At the r2SCAN+D3(BJ) level, AuS2TaO7 (space group Cmcm) shows a volume of 13.6 Å³/atom.

At the GGA-PBEsol level, FrRbK2Cl4 (space group P2/m, no. 10) (on the lattice of CsRbK2Cl4) shows a median energy of the optical transitions of 10.09 eV.

According to HSE, Ba2Al3InO8 (space group P3, no. 143) has a density of 4.456 g/cm³, a mean distance to the nearest neighbour of 1.924 Å, a lattice constant a of 5.332 Å, a lattice constant c of 9.056 Å and a mean distance from the In site to its 4 nearest neighbours of 2.018 Å.

According to HSEsol, Sr2HgGe (space group Fm-3m) has an onset of strong absorption (10 per μm) of 0.461 eV, a reflectance at 589 nm of 64.86 %, a refractive index at 589 nm of 1.769 and a refractive index at 193 nm of 0.902.

At the PET-OMat-S (machine-learned potential) level, Pb3Hf2S7 (space group I4/mmm) shows a formation energy of -0.88 eV/atom.

At the TASK level, CoPt4Ni3Si4 (space group Pm, no. 6) shows a computed band gap of 0.00 eV.

According to HSE, Ac2HfN2Se2 (space group I4/mmm, no. 139) (on the lattice of Ac2HfN2S2) has a mean distance to the nearest neighbour of 2.484 Å and a mean distance from the Se site to its first shell of neighbours of 2.695 Å.

At the rVV10 level, C4H5IN2O (space group P-1) (at 2 GPa) shows a hole mass (harmonic mean over directions) of 2.329 m_e.

At the GGA-PBEsol level, calcite-type FeBO3 (-1% uniaxial strain along [0001]) shows a hole mass (harmonic mean over directions) of 0.866 m_e, a largest spin moment on one atom of 3.799 μB, an energy relative to the unstrained cell of 0.601 meV/atom and a uniaxial stress, positive in tension of -1.868 GPa. In the lab, unstrained FeBO3 (R-3c) shows an ordered moment of 4.7 μB (for Fe, 77 K).

At the SevenNet-0 (machine-learned potential) level, Hf2Ni3CuAl2 (space group P3m1, no. 156) shows an elastic constant C44 of 33.02 GPa, a Poisson's ratio (Hill average) of 0.389, a longitudinal speed of sound in a polycrystal of 4.692 km/s, a transverse speed of sound in a polycrystal of 2.002 km/s and an elastic Debye temperature of 274.9 K.

According to r²SCAN, Mg2InSbO6 (space group R3, no. 146) (-1% uniaxial strain along [0001]) has an onset of strong absorption (10 per μm) of 4.173 eV, a reflectance at 589 nm of 10.30 %, a refractive index at 589 nm of 1.945, an extinction coefficient at 589 nm of 0.000, a refractive index at 193 nm of 2.088 and an extinction coefficient at 193 nm of 0.472.

According to HSE, Sr2IrPt3Al4 (space group P-4m2) has a bulk modulus of 109 GPa.

At the PBEsol+DMFT level, Fe3Co3Pt2 (space group Fmmm, no. 69) (-2.25% biaxial strain in the (010) plane, other dimensions held) shows a computed band gap of 0.00 eV.

At the HSE level, Rb2SBr4 (space group I4/mmm, no. 139) shows a volume of 39.1 Å³/atom.

At the PET-OMat-S (machine-learned potential) level, CsY2TlTe4 (space group P-6m2, no. 187) (-1.2% biaxial strain in the (0001) plane) shows an energy relative to the unstrained cell of 1.859 meV/atom and a mean in-plane stress, positive in tension of -0.669 GPa.

According to PET-OMat-S (machine-learned potential), HfZrTi2N4 (space group R3m) has a bulk modulus of 253 GPa.